With HSE06 on r2SCAN geometries, we obtain for an O atom (bonded to 2 In and 2 Zn; 3.37 Å from the defect) at interstitial H (charge +1; as a hydroxyl; nearest metals In at 2.6 Å, Zn at 2.7 Å, In at 2.7 Å, Ga at 2.7 Å and In at 3.0 Å) in In-Ga-Zn oxide (amorphous, 2:1:2 metal atomic ratio) (remark: such values missed their lab check; a learned potential made the glass) a C_Q (e²qQ/h) of ¹⁷O of -1.22 MHz.
With PBEsol on r2SCAN geometries, we obtain for interstitial iron (Fe(i)) diffusion in hafnium in P63/mmc (remark: not checked against measurements; activation energies built on it missed their lab check) an activation energy for migration in the [001] direction of 0.16 eV and an Em (3D) of 0.37 eV.
With LAK on r2SCAN geometries, we obtain for Si-substituted BP (F-43m, B-site dopant fraction 3.12%, dopant concentration 1.3×10²¹ cm⁻³) (periodic array of neutral dopants, at the undoped r2SCAN lattice, no spin-orbit coupling) (remark: not checked against measurements) a v_doped/v_undoped (band velocity at the Fermi surface, supercell folding corrected) of 0.98, a retained spectral weight (unfolded band, Fermi surface) of 96 %, a Si contribution to the band at the Fermi level of 3.8 % and a replaced-atom character of the undoped band at the Fermi surface of 1.2 %.
With RPBE ΔSCF on r2SCAN+rVV10 geometries, we obtain for a C atom (bonded to H, N and C, and to Pd of the surface; one of 2 alike) of intact adsorbed pyridine on adsorbate-free Pd (111) facet (coverage 0.95 per nm²) (remark: not checked against measurements) a core-level C 1s binding-energy shift (relative to C bonded to H, N and C in gaseous pyridine, after adding the adsorbate-free surface's work function) of -1.33 eV.
Calculations on an O vacancy with added F near the interface of amorphous Al2O3 on β-Ga2O3(-201) (5.0 Å into the amorphous Al2O3 from interface 1) with HISS (remark: one site in one model; shallow levels aren't counted) yield a stable charge across the gap of β-Ga2O3 of 1 e.
With LAK with a full core hole on r2SCAN geometries, we obtain for an O atom (neighbours Zn at 1.87 Å (which has 4 O), Zn at 1.91 Å (4 O), Zn at 1.93 Å (4 O)) in a-GaZnO (Ga:Zn = 1:5) (defect-free, quenched sample 2, 1 eV broadening, energy scale calibrated to ZnO's measured peak) (remark: such values missed their lab check; a learned potential made the glass) an E_onset (O K-edge, σ = 0.25 Mb) of 531.50 eV, a centroid energy of the O K-edge absorption spectrum between 528 and 548 eV of 538.43 eV, a location of the 1st of 3 maxima in the O K-edge absorption cross-section of 533.1 eV, an absorption peak position E_peak at the O K edge (peak 2 of 3) of 536.3 eV and an energy of the 3rd of 3 peaks in the O K-edge XAS spectrum of 544.7 eV.
Calculations on the reaction AlMe2* → AlMe* + Me* (further dissociation; following AlMe3 → AlMe2* + Me*; the grafted Al is bonded to one N of the surface) on bare TiN(100) surface (1.16 nm² cell) with RPBE//r2SCAN+rVV10 (remark: not checked against measurements; its electronic state is in doubt; the saddle may be that of another motion) yield a ΔE‡ of 1.34 eV and an activation energy of the reverse reaction of 0.35 eV.
With ωB97X-D3(BJ), we obtain for the transition state of the gas-phase ligand exchange MoO2(acac)2 + BCl3 → MoO2(acac)Cl + BCl2OC(CH3)(CHC(CH3)(O)) (singlet path; acac: acetylacetonate) an imaginary frequency magnitude of 49 1/cm and a q_Hirshfeld (first reactant fragment) of 0.26 e.